DFT results

According to DFT (PBEsol), Pt$_5$Ge in C2/m has a frequency of the lowest Γ-point optical mode (negative values denote imaginary frequencies) of 53.86 cm^-1.